First-principles data

We ran G0W0 from r2SCAN on BiMg2O6As (Cmcm) and found that its calculated G0W0 band gap is 5.83 eV.
When Lu3LaS6 (P21/m) is calculated with a calculation of effective masses (r2SCAN on HSE06's structure, without spin-orbit coupling), the abs(E_c↑ − E_c↓) is 0.00 eV, the vertical energy gap from the conduction band edge to the next band up is 1.00 eV, the closest approach in energy of the top valence band to the next lower band around the VBM is 0.35 eV, the smallest principal effective mass of holes is 0.31 m_0, the hole effective mass in the heaviest direction is 1.57 m_0 and the splitting between the spin-up and spin-down valence band maxima is 0.00 eV.
We ran TASK on ZnSrAsF (P4/nmm) and found that its calculated min. direct gap minus E_g (TASK mGGA) is 0.00 eV.
When a neutral Zn vacancy in ZnPtHf (Cmcm) is calculated with DFT (PBEsol), the vacancy-induced change in total magnetic moment is 0.00 μB.
When Au3K3Br8 (C2/c) is calculated with r2SCAN+rVV10, the shear elastic modulus is 6 GPa and the elastic modulus (E) is 15 GPa.
We ran r2SCAN meta-GGA on the (1 0 1) face of Zn3Pt4Hf (I4/mmm) (slab: large) and found that its E_ads(H) from r2SCAN is -0.28 eV, its adsorption energy of OOH calculated with the r²SCAN functional is 1.574 eV and its atomic hydrogen adsorption energy minus OOH adsorption energy from the r²SCAN meta-GGA is -1.85 eV.
We ran r2SCAN meta-GGA on ordered Ge0.125Si0.875O2 (P3121) and found that its magnetic moment per atom is 0.0 μB/atom.
We ran r2SCAN meta-GGA on CdBe4Te5 (I-4m2) and found that its density is 5.25 g cm⁻³, its decomposition energy (negative if stable) is 37 meV/atom and its cohesive energy of the solid is 3.21 eV atom⁻¹.
We ran r2SCAN meta-GGA on a neutral Zn vacancy in Zn5Pt6Mn (Cmmm) and found that its vacancy-induced change in total magnetic moment is 0.00 μB.
When the (0 1 1) face of Ta3LaO9 (P21/m) is calculated with r2SCAN meta-GGA, the surface energy γ is 0.7 J m⁻².
We ran r2SCAN meta-GGA on the (11-26) face of ordered Hg0.2Cd0.8Te (R3m) (remark: perhaps lowered by a distortion) and found that its surface energy γ is 0.4 J m⁻².
When the (2 0 -1) face of Ni3La3Si (C2/m) is calculated with r2SCAN meta-GGA, the ΔE_ads of undissociated CH4 at the r²SCAN level is -0.14 eV.
When MgLa2Sb4 (P-4m2) is calculated with r2SCAN+rVV10, the density is 6.13 g cm⁻³, the decomposition energy (negative if stable) is 30 meV/atom, the cohesive energy of the solid is 4.05 eV atom⁻¹ and the electronic DOS g(E_F) is 0.22 per eV per atom.
When Ru2BaO6 (P-31m) is calculated with r2SCAN meta-GGA, the density is 5.38 g cm⁻³, the decomposition energy (negative if stable) is -34 meV/atom and the cohesive energy of the solid is 5.19 eV atom⁻¹.
We ran r2SCAN meta-GGA on the (100) surface of LiAg26F27 (Fm-3m) and found that its valence band maximum below the vacuum level is 5.5 eV.
When CuCSO3F3 (R-3) is calculated with r2SCAN+rVV10, the magnetic moment per atom is 0.0 μB/atom.
We ran r2SCAN+rVV10 on the (221) surface of YB4 (P4/mbm) and found that its vacuum work function is 4.1 eV. As measured, YB4 (phase not stated) has a work function of 3.2 eV (1530 to 1890 K, Richardson value, powder cathode on Ta after conditioning, thermionic emission).
When TiHf2O6 (Pbcn) is calculated with the study of doping limits (r2SCAN, against HSE06's band edges), the p-type pinning energy relative to the VBM is 1.65 eV and the E_C − E_F at the n-type doping limit is 0.30 eV.
When the (1 1 1) face of Ni3Zr2Si4 (Cmce) (spin-unpolarized) is calculated with r2SCAN meta-GGA, the surface energy γ is 2.0 J m⁻².
When a dilute Ir solute in CrB-type WB is calculated with r2SCAN meta-GGA, the ΔH_sol(Ir) is 1.01 eV, the solution energy of Ir referenced to its chemical potential at saturation is 1.41 eV and the ΔV per Ir atom is 0.3 Å^3.
We ran r2SCAN meta-GGA on SnPd2Dy (Fm-3m) and found that its B_0 is 121 GPa.
When HfZrP (Pnnm) is calculated with r2SCAN meta-GGA, the density is 8.85 g cm⁻³, the decomposition energy (negative if stable) is -13 meV/atom, the cohesive energy of the solid is 6.31 eV atom⁻¹ and the electronic DOS g(E_F) is 0.52 per eV per atom.
When ordered Ta0.5Nb0.5S2 (Pm) is calculated with optB86b-vdW, the magnetic moment per atom is 0.0 μB/atom.
We ran r2SCAN+rVV10 on ordered Ba0.2Sr0.8O (R-3m) and found that its density is 5.32 g cm⁻³, its decomposition energy (negative if stable) is 14 meV/atom and its cohesive energy of the solid is 5.41 eV atom⁻¹.
When Zn2Si2As3P (C2) is calculated with r2SCAN+D4, the calculated E_gap is 1.4 eV.
When the (0 1 0) face of ordered CdTe0.25S0.75 (Pmm2) is calculated with HSE06, as a correction to r2SCAN+rVV10, the ionisation energy calculated with HSE06 is 5.77 eV and the E_vac − E_CBM (HSE06, most stable face) is 4.38 eV.
We ran r2SCAN+rVV10 on the (3-2-12) face of Pd4La3 (R-3) and found that its surface energy γ is 1.2 J m⁻².
When WIn6O12 (R-3) (carriers: electrons) is calculated with HSE06 with spin-orbit coupling where it matters, over all directions, the m_e* is 0.29 m_0.
When the (2 1 1) face of Heusler SnPt2Sc is calculated with r2SCAN meta-GGA, the surface energy γ is 1.1 J m⁻².
When BiAuPd2 (Pmma) is calculated with r2SCAN+rVV10, the mean formation energy of a set of vacancies is 0.41 eV.
We ran the study of adsorption in HSE06+D4 (starting from r2SCAN+rVV10's structures) on the (1 1 0) face of SnBeCu2Te4 (I-4) and found that its adsorption energy ΔE_S calculated with HSE06+D4 is -0.27 eV.
When Sc2O (I41/amd) is calculated with r2SCAN meta-GGA, the density is 3.78 g cm⁻³, the decomposition energy (negative if stable) is 0 meV/atom, the cohesive energy of the solid is 5.77 eV atom⁻¹ and the electronic DOS g(E_F) is 0.50 per eV per atom.